Calculated properties

| crystal | symmetry | system | functional | remark | result |
|---|---|---|---|---|---|
| ε-TaN(10-11) surface reaction Ta(CH3)3(NH)Cl2(ad) + H(ad) → Ta(CH3)2(NH)Cl2(ad) + CH4(ad) (N termination) | - | - | r2SCAN+rVV10//rev-vdW-DF2 | the same calculation in rev-vdW-DF2 missed its lab check; the path may rise further; a lower path, on which other bonds change too, may exist; only an estimate, as no saddle converged | activation energy relative to the separately adsorbed reactants 1.90 eV |
| outward H diffusion at Mo(111) | - | 0–2.15 Å → surface step for the most weakly bound of 9.7 H nm⁻² (5/cell), between the most stable sites of each, other adatoms on the surface, no tunneling | rev-vdW-DF2 + harmonic transition-state theory | not checked against measurements | rate constant at 200 °C expressed as log₁₀(k/s⁻¹) 10.7; rate constant at 300 °C expressed as log₁₀(k/s⁻¹) 11.2; rate constant at 400 °C expressed as log₁₀(k/s⁻¹) 11.5 |
| O vacancy with added N near the Al2O3/In0.5Ga0.5As(110) interface | - | 0.3 Å deep in amorphous Al2O3, taking interface 1, its contact with the top (110) face of In0.5Ga0.5As, as the origin | HSE | one site in one model | net magnetic moment (spin only) in charge state -1 0.00 μ_B; minimum bond length at the N atom (N–Al bond), charge state -1 1.763 Å; intrinsic atomic orbital charge, N atom, q = -1 -1.08 e |
| Ge on Mo's site in amorphous Mo2C | - | mean over sites | r²SCAN | not checked against measurements; a learned potential made the glass; sites were chosen for an easy hop of the host's atom | E_bind to an adjacent Mo vacancy (> 0 for attraction) 0.08 eV |
| amorphous In-Zn-O with In:Zn = 5:1 | - | In atom (bonded to 5 O; 3.12 Å from the defect) at interstitial H (charge -1; as H on metal; nearest metals In at 1.8 Å, In at 2.3 Å, In at 2.5 Å, In at 3.1 Å and In at 3.1 Å) | HSE06 on r2SCAN geometries | such values missed their lab check, which had only other elements; a learned potential made the glass; usually not the lowest form at this charge; includes a lasting rearrangement of the glass | ¹¹⁵In C_Q 171 MHz |
| the reaction AlH2(EtCp)* → AlH(EtCp)* + H* on Al-terminated NiAl(100) | - | - | optB88-vdW//rev-vdW-DF2 | the same calculation in rev-vdW-DF2 missed its lab check | transition-state energy relative to the gas-phase reactant -2.83 eV |
| single Nb_Si defect 0.4 Å beneath the Si-terminated ZrSi2(021) surface | - | cell axes ordered c < a < b, Nb displaced from the lattice site after relaxation | RPBE on rescaled rev-vdW-DF2 geometries | the same calculation in rev-vdW-DF2 missed its lab check on pure metals; metastable, as a structure with a displaced host atom lies lower | ΔE_sub (Nb from Nb(s), Si to Si(s)) 2.17 eV; impurity segregation energy, E(this site) − E(same site type 5.3 Å deep) -0.24 eV |
| CH2OH adsorbed on Al/Ru-terminated RuAl(110) | - | - | RPBE//rev-vdW-DF2 | the same calculation in rev-vdW-DF2 missed its lab check | ΔE_form with CH4, H2O and H2 gases as the energy reference 1.76 eV |
| 4H-SiC(11-20), otherwise H-terminated | - | reaction H(g) + CH3* → CH4(g) (abstraction by a radical) at a surface Si atom, neighbouring C atom carrying H, lateral cell area 1.07 nm² | HSE06-D3(BJ)//r2SCAN+rVV10 with a CCSD(T) cluster correction | r2SCAN+rVV10 missed its lab check on barriers | activation energy from the adsorbed state 1.10 eV; apparent activation energy (TS relative to the separated reactants) 1.09 eV; reverse barrier height with respect to the products in their adsorbed state 2.11 eV; E_a,overall incl. desorption (largest energy increase from any state to a later one) 1.10 eV |
| monoclinic ZrO2 | P2_1/c | complex of a germanium dopant on a zirconium site and a carbon dopant on an oxygen site, charge +1, spin 1/2, on the O site with 4 Zr at a mean 2.21 Å, about C1 symmetry, nucleus: Zr with 7 O at 2.01 to 2.43 Å, 3.39 Å from the atom with the most spin | HSE | this charge is never the stable one; the isotropic part is numerically unsure by about 3 MHz; the isotropic part lacks core polarization | A(⁹¹Zr) principal value (smallest in magnitude) -4.06 MHz; ⁹¹Zr principal hyperfine coupling constant of intermediate magnitude -4.17 MHz; ⁹¹Zr hyperfine interaction tensor eigenvalue of greatest magnitude -9.25 MHz |
| fluorinated bixbyite In2O3(111), with 3.4 bridging F per nm² | - | recoil ejection of F from the surface, kick along the outward normal to the F atom, which has 3 F-In bonds to the surface and lies 0.32 Å below the highest atom, 1.78 nm² cell at 0 K, one trajectory after a recoil of 6.236 eV | r2SCAN molecular dynamics | - | F restoring force (t = 6.89 fs) 2.26 eV/Å; F restoring force (t = 14.51 fs) 2.70 eV/Å; F restoring force (t = 21.87 fs) 2.34 eV/Å; F restoring force (t = 32.48 fs) 1.55 eV/Å; F restoring force (t = 45.39 fs) 0.82 eV/Å; F restoring force (t = 57.8 fs) 0.47 eV/Å |
| the reaction H2* → 2 H* on Ru(10-15) precovered with 2.4 Me-amd per nm² | - | 1.69 nm² cell, Me-amd: N,N'-dimethylacetamidinate | harmonic transition-state theory on r2SCAN+rVV10//rev-vdW-DF2 | the same calculation in rev-vdW-DF2 missed its lab check on clean surfaces' barriers; an adsorbed state may be short-lived; it may split as it lands | log10(k_1/s⁻¹), forward step, T = 200 °C 10.7; log10(k_1/s⁻¹), forward step, T = 300 °C 11.1; log10(k_1/s⁻¹), forward step, T = 400 °C 11.4 |
| dried amorphous SiO2 surface with strained, exposed Si and a free OH density of 1.4 nm⁻² | - | C atom (bonded to H, 2 C and Zr; one of 5 alike) of intact adsorbed ZrCp(NMe2)3, coverage = 0.69/nm2 | HSE06 ΔSCF on r2SCAN+rVV10 geometries | its lab check passed, but had no case like this; one small patch, and a learned potential made the glass; the surface is metastable, as it has a lower form; partly dissociated, with a bond stretched by over 18%; at best metastable, as a reacted form is lower | E_B(C 1s) (adsorbate-free surface E_vac = 0, calibrated to one experimental line) 291.32 eV |
| InAl3P4 (indium aluminum phosphide) | P-43m | molybdenum at an interstitial site, chemically ordered alloy, growth conditions giving the lowest formation energy, Δμ(Mo) = -0.66 eV with respect to elemental Mo | r2SCAN with HSE06 band edges | a lower state may be missing; not checked against measurements | formation energy (charge +2, Fermi level at VBM) 1.90 eV; formation energy (charge +1, Fermi level at VBM) 2.57 eV; formation energy (charge 0, Fermi level at VBM) 3.83 eV; E_form (E_F at midgap) 3.77 eV |
| chlorine-doped ZnSe (F-43m) with a dopant concentration of 6.9×10²⁰ atoms/cm³ (3.12% of the selenium replaced) | - | non-SOC calculation, ordered array of neutral impurities, host at its undoped r2SCAN lattice constants | TASK on r2SCAN geometries | not checked against measurements; the sampled k-points may miss some valleys | Fermi level referenced to the CBM in the charged, jellium-compensated undoped cell with as many conduction electrons 1.044 eV |
| Ir(CH2CHCH2)3* dissociation to Ir(CH2CHCH2)2* + CH2CHCH2* on CH2CHCH2-precovered Ir(111) (1.9 CH2CHCH2 nm⁻²) | - | surface cell area 1.61 nm² | RPBE//rev-vdW-DF2 | the reactant is unbound in this method, so this means little | energy barrier for the surface reaction from the adsorbed initial state 0.12 eV |
| Zn at the coincidence interface of Cu(111) with Al-terminated wurtzite AlN(0001) | - | one solute atom per 0.72 nm², matched at 13:9 surface cells, rotated by 13.9°, AlN strained by -2.2% and -2.2% | RPBE | the same calculation in r2SCAN missed its lab check; an idealized interface, with no sites tried inside the AlN; the conductor would break within itself first; includes a transfer of charge that parted faces wouldn't have | Rice-Wang embrittlement energy per solute atom, signed negative for embrittlers and positive for cohesion enhancers, solute ending up on the AlN fracture surface -0.02 eV |
| H at an interstitial site in amorphous In-Mg oxide (In:Mg = 5:1 at. ratio) | - | structure 5, 145 atoms per cell | r²SCAN | a learned potential made the glass; not checked against measurements | average site energy over all O sites, referenced to the lowest-energy configuration found, q = +1 0.78 eV; σ(E) across all O sites at charge +1 0.39 eV |
| HfZrO4 (hafnium zirconium oxide) | Pc | complex of a silicon dopant on a hafnium site and a scandium dopant on a hafnium site, polar orthorhombic phase, Hf and Zr in alternate (001) planes, charge 0, spin 1/2, about C1 symmetry, nucleus: O with 1 Sc at 2.04 Å, 1 Zr at 2.10 Å and 1 Hf at 2.17 Å, 2.93 Å from the atom with the most spin | PBEsol on HSE06 geometries | a lower, rearranged state exists | a_iso(¹⁷O) -3.70 MHz; ¹⁷O anisotropic HFCC A_aniso (A∥ = A_iso + 2A_aniso) -5.48 MHz; ¹⁷O C_Q 1.16 MHz; atomic spin population (Voronoi partitioning) 0.034 electrons |
| MgZn7Se8 | F-43m | As on Zn's site, an ordered alloy, on the 4b site with 4 Se neighbours at a mean 2.47 Å | r²SCAN | - | nearest-neighbour distance d_NN of As (neighbour: Se), charge +2 2.50 Å; As off-site displacement, q = +2 0.01 Å; nearest-neighbour distance d_NN of As (neighbour: Zn), charge -1 2.45 Å; As off-site displacement, q = -1 0.82 Å |
| diamond cubic Si | - | complex of lithium at an interstitial site and the vacancy, charge +1, spin 1, about C3v symmetry, nucleus: Si with 3 Si at 2.32 to 2.35 Å and 1 Li at 2.48 Å, with the most spin, mean of 3 alike | HSE | - | atomic spin population (Voronoi partitioning) 0.373 electrons; integrated s spin density inside the atomic PAW sphere 0.013 electrons; p contribution to the site's PAW-sphere spin magnetisation 0.150 electrons; d-projected spin magnetization within the atom's PAW sphere 0.001 electrons |
| unsupported 6-cation-layer ZrO2 (-111) slab cleaved from the monoclinic P21/c phase | - | gallium doping in the outermost cation plane, 2 Ga in place of Zr plus 1 O vacancy per 44 Å², bare surfaces | one-shot HSE06 on r2SCAN+rVV10 orbitals and geometries | not checked against measurements | E_sol per Ga (β-Ga2O3 → monoclinic ZrO2) 0.547 eV per Ga |
| gaseous Sc(Me-amd)(SiH3)Cp | - | Me-amd: N,N'-dimethylacetamidinate | ωB97X-D3(BJ) | - | net dipole moment 5.80 D |
| SiH3N(CH3)2* → SiH2N(CH3)2* + H* on Br-precovered, Si-terminated Mo3Si(110) (7.4 Br/nm²) | - | surface cell area 1.35 nm² | harmonic transition-state theory on r2SCAN+rVV10//rev-vdW-DF2 | the same calculation in rev-vdW-DF2 missed its lab check on clean surfaces' barriers; getting through the layer probably has a higher barrier; may be too fast, as any rise to the separated fragments isn't counted | log10(k_1/s⁻¹), forward step, T = 200 °C 0.4; log10(k_1/s⁻¹), forward step, T = 300 °C 1.9; log10(k_1/s⁻¹), forward step, T = 400 °C 3.0; log10(s_r) at 300 °C, with s_r the reactive sticking coefficient without blocking by the layer -10.7 |
| zinc-blende InP | F-43m | complex of a selenium dopant on a phosphorus site and a beryllium dopant on an indium site, charge 0, C3v symmetry, local vibrational mode: the 2nd highest of 4 | HSE06 at r2SCAN's lattice | may lie within the host's longitudinal optical band | harmonic vibrational frequency (64-site supercell, single k-point) 360 cm⁻¹ |
| the gas-phase protolysis SiH(CH3)(OCH3)2 + CH3OH → SiH(OCH3)3 + CH4 | - | - | CCSD(T)//ωB97X-D3(BJ) | the same calculation in ωB97M-V missed its lab check on activation energies | H(TS) − H(separated reactants) at 298 K on the singlet (S = 0) surface 155.2 kJ mol⁻¹ |
| InAl3As4 (indium aluminum arsenide) | P-43m | scandium dopant on an indium site, alloy with an ordered atomic arrangement | r²SCAN | - | nearest-neighbour distance d_NN of Sc (neighbour: As), charge 0 2.61 Å; Sc off-site displacement, q = 0 0.01 Å |
| diamond (C) | - | beryllium–vacancy pair, μ_tot(q = +1) = 1 μB, μ_tot(q = 0) = 0 μB | DD-r2SCAN | - | mass-weighted lattice relaxation ΔQ between the +1 and 0 charge states 0.57 amu^½ Å; max. atomic displacement, +1/0 0.12 Å |
| aqueous HF2⁻ attack on the Si-H bond of the silicon native oxide model cluster Si(OSiH3)2(SiH3)-H in the presence of NH4⁺ | - | 3 additional explicit water molecules, 1 M preassociated etchant, associative pathway | B3LYP-D4/C-PCM | this method missed its lab check | ΔG at 25 °C from the lower to the upper of the two points defining the ωB97M-V barrier 80.5 kJ mol⁻¹ |
| Sc-Al compound ScAl | Pm-3m | magnesium dopant on a scandium site, rich limits from the elemental reference phases or the onset of spontaneous vacancy formation, neglecting secondary compound phases | RPBE on r2SCAN geometries | not checked against measurements | Mg impurity formation energy in the Sc-rich limit, referenced to bulk Mg 0.81 eV; Mg impurity formation energy in the Al-rich limit, referenced to bulk Mg -0.05 eV |
| amorphous Ga-Zn-O with Ga:Zn = 1:2 | - | H atom (neighbours Ga at 1.58 Å (which has 3 O); nearest O at 2.58 and 2.62 Å) at an O vacancy holding one H (charge -1; as H on metal; the missing O was bonded to 1 Ga and 3 Zn; nearest metals Zn at 1.7 Å, Ga at 1.9 Å, Zn at 1.9 Å, Zn at 2.0 Å and Zn at 3.5 Å) | LAK on r2SCAN geometries | such values missed their lab check, which had only other elements; a learned potential made the glass; it may ionize in a larger cell; metals trap two of the electrons, and in HSE06 such forms are almost never as stable as charge +1 | quadrupolar coupling C_Q(²H) 0.068 MHz; quadrupolar asymmetry 0.05 |
| reaction Co(tmeda)(C2H5)Cl* → Co(tmeda)Cl* + C2H5* on Co(0001) | - | tmeda: tetramethylethylenediamine | harmonic transition-state theory on RPBE//rev-vdW-DF2 | a pose with a barely broken bond is lower; the path may rise further; the barrier may be far too high, as the path may not begin at the reactant's lowest pose; only an estimate, as no saddle converged | log10 of the reverse rate coefficient in s⁻¹ per surface site at 300 °C, for unit coverages of the reacting species -5.6 |